Simulation summary

Within rev-vdW-DF2, cyclo[CH(SiI2)CHCHCHCH] adsorbed on Si-terminated C49-TiSi2(021) (axes a < c < b) (remark: some starts fell apart, so it may be short-lived) is found to have a longest C-C bond length in the adsorbate of 1.57 angstrom.